Simulation summary

1. amorphous Ga-Zn oxide (Ga:Zn = 1:1), O atom (bonded to 1 Ga and 3 Zn at 1.85 to 2.29 Å), defect-free, quenched sample 5: r2SCAN with semicore states (remark: such values missed their lab check; a learned potential made the glass) electric quadrupole coupling constant C_Q of the O-17 nucleus -3.37 MHz
2. argutite (germanium dioxide), point defect Ru_Ge, charge +1, spin 3/2, about D2h symmetry, nucleus: Ge with 6 O at 1.87 to 1.95 Å, 3.48 Å from the atom with the most spin, mean of 4 alike: PBEsol on HSE06 geometries (remark: not a gapped ground state in this method) spin density integrated over the atom's Voronoi cell 0.003 electrons
3. m-zirconia, point defect Ir_Zr, net magnetization 3 μB (q = +2), 2 μB (q = +1): DD-r2SCAN (remark: the spin is unsure; the host also self-traps holes; such values missed their lab check) classical (Franck-Condon) emission energy for radiative hole capture at charge +1 0.58 eV, vertical valence-band-to-defect transition energy, initial charge +2 2.31 eV
4. Zn-segregated Ru(0001)/α-quartz SiO2(0001) coincidence interface, O-terminated, substitutional on Ru (0.7 Å from the interface plane, one solute per 0.82 nm²), 13:4 commensurate cells, misorientation 13.9°, SiO2 strains -0.9% and -0.9%: r²SCAN (remark: not checked against measurements; an idealized interface, with no sites tried inside the SiO2; may depend strongly on the coverage) E_seg vs. substitutional solute in bulk Ru (E_seg < 0: segregation favored) -0.93 eV
5. first transition state in the aqueous cleavage of the Si-O bond of Si(OH)2-O in the ring Si(OH)2O(SiH2O) (a cluster model of strained SiO2) by HF with H3PO4, 3 further explicit waters, etchant at 1 mol/L, its parts already together, associative path; at this point: Si-F forms and H transfer: ωB97M-V/SMD//B3LYP-D4 Si–O(leaving group) Wiberg bond index 0.62, IAO-derived charge of the silicon center 1.90 e, intrinsic atomic orbital (IAO) charge of the departing oxygen -1.00 e, Wiberg bond index of the forming Si–F bond 0.19
6. amorphous CaMgSi2O6, reaction Ca-O + H2 → Ca-H + H-O of one molecule with one Ca-O bond, at one 2.33 Å bond picked as typical, with the attacked Ca bonded to 8 O, and the leaving O to 1 Si, 1 Mg and 2 Ca at angles of 84°, 91° and 140° to the bond: r2SCAN+rVV10 (remark: this method missed its lab check on reaction energies; a learned potential made the glass; other bonds change too; the search is unsure in glasses with a metal) reaction free energy (25 °C, 1 bar of each gas) 2.47 eV, reaction free energy (400 °C, 1 bar of each gas) 2.97 eV, reaction free energy (900 °C, 1 bar of each gas) 3.66 eV
7. amorphous Ga-Zn oxide (Ga:Zn = 1:5), O atom (bonded to 4 Zn; 3.24 Å from the defect) at an O vacancy holding two H (charge 0; as two H on metals; the missing O was bonded to 4 Zn; nearest metals Zn at 1.6 Å, Zn at 2.1 Å, Zn at 2.1 Å, Zn at 2.7 Å and Zn at 3.5 Å): r²SCAN (remark: such values missed their lab check; a learned potential made the glass; includes a lasting rearrangement of the glass) electric quadrupole coupling constant C_Q of the O-17 nucleus 1.03 MHz, asymmetry parameter η of the electric field gradient tensor 0.74
8. an extra B atom in amorphous Ni50Zr50, relaxed from the largest voids, mean over sites: PBEsol on r2SCAN geometries (remark: not checked against measurements; a learned potential made the glass) dissolution energy relative to bulk B -0.96 eV, solution energy at the transition state of the lowest-barrier hop (bulk B reference) -0.09 eV
9. extra W atom in amorphous SiOₓ with x = 1.5, charge state 0, averaged over cells: HSE06 on r2SCAN geometries (remark: not checked against measurements; the glass is a bond-switching model; an electronic state is unsure) energy barrier to migrate 10 Å from the most stable site 3.68 eV
10. inward diffusion of O at the Al-terminated NiAl(100) surface, the most weakly bound atom of an adsorbed layer of 10.6 O atoms/nm² (7 per cell), with the others left on the surface, from its most stable site on the surface to that up to 2.15 Å deep: rev-vdW-DF2 + harmonic transition-state theory (remark: not checked against measurements; the layer reconstructs the surface, and other reconstructions may be lower; metastable, as a structure with a displaced host atom lies lower; a whole plane shifted sideways, so it may depend on the slab's size; rough, as the saddle is mainly a motion of other atoms; the saddle leads to a state with a displaced host atom) log₁₀ rate constant (s⁻¹) at 200 °C -2.9, log₁₀ rate constant (s⁻¹) at 300 °C -0.1, log₁₀ rate constant (s⁻¹) at 400 °C 1.8
11. α-Al2O3 in R-3c, Ca on Al's site next to Hf on Al's site, charge +1, spin 1/2, about C1 symmetry, nucleus: Al with 6 O at 1.80 to 2.01 Å, 1.97 Å from the atom with the most spin: r2SCAN on HSE06 geometries aluminum-27 nuclear quadrupole coupling eQV_zz/h 4.58 MHz, spin density integrated over the atom's Voronoi cell -0.007 electrons
12. Si2H6* → SiH3SiH2* + H* on Mo(110) precovered with 7.1 F/nm², in-plane cell area 1.12 nm²: harmonic transition-state theory on rev-vdW-DF2 (remark: this method missed its lab check on clean surfaces' barriers; the layer rearranges into a higher form than its reference, and a lower one may exist; an adsorbate has partly split) log10(k_rev/s⁻¹) at 300 °C, per site at unit coverages 11.3
13. α-quartz SiO2(0001) with 9.7 geminal silanols per nm², etch step (*O)2SiF(OH) + HF(g) + NH3(g) → (*O)SiF2(OH) + *OH + NH3(g) (HF breaking the Si-O back bond, with NH3 as the proton's relay), 1.44 nm² cell: rev-vdW-DF2//r2SCAN+rVV10 (remark: r2SCAN+rVV10 missed its lab check on barriers) ΔE‡ relative to the adsorbed state 1.32 eV, transition-state energy relative to the separated reactants -0.05 eV, ETS − E_intermediate for the reverse step 0.55 eV, max_(i<j) (Ej − Ei) along the reaction path, including desorption 1.32 eV
14. AlN(10-10) with coadsorbed NH2 and H, one on each first-layer Al and N atom, respectively, N atom (in C3H10AlN2O; bonded to 2 H and N; accepting 2 H bonds from N) of the adsorbed product of the step N-AlMe(OiPr)* + N2H4 → N-Al(OiPr)(NHNH2)* + CH4 (earlier: AlMe2(OiPr) monomer binds at N-H and loses Me as CH4), adsorption density 1.08 nm⁻²: r2SCAN ΔSCF on r2SCAN+rVV10 geometries (remark: not checked against measurements; the product may have lower forms) N 1s CLS vs. the N site with 2 H and one N as bonded neighbors in gas-phase N2H4 -1.56 eV, initial-state N 1s binding energy shift with respect to N bound to 2 H and another N in gaseous N2H4 0.13 eV, final-state contribution to the N 1s core-level shift relative to N bonded to 2 H and N in gas-phase N2H4 -1.69 eV
15. S/ZrN(100) with 9.5 S atoms nm⁻² adsorbed on the originally clean surface, reaction 1/2 S2(g) → S(surface), surface area of 0.84 nm² per cell: RPBE//r2SCAN+rVV10 (remark: not checked against measurements; a rebuilt layer, which a real surface needn't reach; the slab may be too thin) mean differential reaction energy over the range from zero to this coverage -1.72 eV, mean reaction energy between 7.2 nm⁻² and this coverage -1.09 eV
16. BAs (boron arsenide) in F-43m, relaxed [111] tensile loading at a fixed hydrostatic pressure of −2 GPa, stress and strain measured from equilibrium at that pressure: r²SCAN transverse strain along [1-10] at 14.1% tensile strain -0.5 %, transverse strain along [1-10] at 15% tensile strain -0.5 %, transverse strain along [1-10] at 16.2% tensile strain -0.6 %, transverse strain along [1-10] at 17.5% tensile strain -0.6 %